First-principles data

Formula  Symmetry  System  Theory  ΔEf [eV/atom]  experimental value
ruthenium boride (Ru5B2)  No. 8  -  DFT-r2SCAN  -0.14  -
zirconium oxide (ZrO2)  No. 60  no spin  DFT-r2SCAN  -3.70  ZrO2 (monoclinic, P21/c): formation enthalpy = -1101 kJ/mol